Computed values

Formula  Space group  System  Method  Density of states within about 0.4 eV of the Fermi level [states/eV per atom]
PdTiGe  #157  Ru_Ti, 1-in-9 replacement  DFT-HSE06  0.438
Nb3B2  #127  Lu_Nb (6-fold site), x_Lu = 8.33%  v2-sregTM  0.395